Crystal & Space group & Method & Formation energy [eV/atom] \\
\hline
Rb2PdVS4 & Fddd & r2SCAN+rVV10 & -1.10 \\
Na3CaB5O10 & P-1 & DFT-r2SCAN & -2.62 \\
Cu$_{10}$Zn$_{4}$FeGe$_{5}$S$_{20}$ & C2, monoclinic & DFT-r2SCAN & -0.54 \\
Sc2BiN & P4/nmm & DFT-r2SCAN & -1.44 \\
CaRhP2O7 & Imma & DFT-r2SCAN & -2.36 \\
ScTi$_{3}$Ga$_{3}$ & P6$_{3}$/m, hexagonal & DFT-r2SCAN & -0.45 \\
TlPb2LaS4 & P2/m & r2SCAN+rVV10 & -1.15 \\
Ca$_{3}$Pt$_{2}$Zn$_{2}$P$_{4}$ & P$\bar{3}$m1, trigonal & DFT-r2SCAN & -1.07 \\
K$_{3}$O(NO$_{2}$) & I4cm, tetragonal & DFT-r2SCAN & -1.07 \\
Ta$_{5}$Nb$_{4}$Fe & P4/mmm, tetragonal & DFT-r2SCAN & 0.01 \\
Cs$_{2}$RbTlF$_{6}$ & Fm$\bar{3}$m, cubic & DFT-r2SCAN & -2.66 \\
Ca$_{2}$Pd$_{2}$As & Immm, orthorhombic & DFT-r2SCAN & -0.91 \\
La$_{2}$HfN$_{2}$Se$_{2}$ & I4/mmm, tetragonal & DFT-r2SCAN & -2.08 \\
NiRhO2 & R-3m & r2SCAN+U & -0.89 \\
Ca$_{3}$IrGa$_{3}$Ge$_{2}$ & P$\bar{6}$2m, hexagonal & DFT-r2SCAN & -0.65 \\
Y$_{5}$IrSe$_{4}$ & I4/mmm, tetragonal & DFT-r2SCAN & -1.78 \\